First-principles data

With r2SCAN+rVV10, we obtain for MnCoSe₂ in P4̄m2 a net spin moment of 0.0 μ_B/atom. With r2SCAN+rVV10, we obtain for RhSCl in P3̄m1 an exfoliation energy (E_exf) of 20.7 meV/Å^2. With r²SCAN, we obtain for PbPdLi₂ in F4̄3m an average volume per atom of 17 A^3/atom. Calculations on Tl3BaBr5 in P212121 with HSE06 yield a calculated band-gap energy of 4.2 eV.